Computed values

Compound; Symmetry; Case; Functional; Substitution energy [eV]
AlIn2GaO6; P-6m2; Sn substituting for In, 1 in 6; DFT-PBE; 0.96